First-principles data

| Crystal | Case | Theory | Remark | Result |
|---|---|---|---|---|
| amorphous Si$_3$N$_4$ surface with 4.3 F atoms and 4.3 NH groups per nm² | reaction N-H* + Hf(MeCp)2Me(OMe) → N-Hf(MeCp)2Me* + MeOH (Hf(MeCp)2Me(OMe) = methoxo(methyl)bis(methylcyclopentadienyl)hafnium), 1.16 nm² supercell, gas pressure 10 Pa | transition-state theory on r2SCAN+rVV10 | not checked against measurements; its edge-sharing tetrahedra may be unusually reactive; one patch of a glass that a learned potential made; the slab has a lower form; with estimated vibrations | E$_a$ for desorption of the gaseous product (Arrhenius, 250 °C) 0.53 eV; log10(ν$_{des}$ / s⁻¹) of the gaseous product at 250 °C 16.2; log10(k$_{des}$/s⁻¹) of the gaseous product at 250 °C 11.1 |
| Mo (110), bare | reaction CHO2* + H2 → HCOOH + H* at a full inhibitor layer of HCOOH (bound by HCOOH → CHO2* + ½ H2; 7.2 per nm²), 1.54 nm² supercell, gas pressure 10 Pa | transition-state theory on rev-vdW-DF2//r2SCAN+rVV10 | r2SCAN+rVV10 missed its lab check on layers' densities and losses | E$_a$ for desorption of the gaseous product (Arrhenius, 250 °C) 0.98 eV; log10(k$_{des}$/s⁻¹) of the gaseous product at 250 °C 7.6 |